Computed values

1. YPO2F2 (P-4m2): DFT-PBEsol D(E) averaged from about 0.2 eV below to about 0.2 eV above E_F 0.141 states/eV per atom
2. Mn3PtAs (P-4m2): DFT-r2SCAN formation energy from the elements -0.15 eV per atom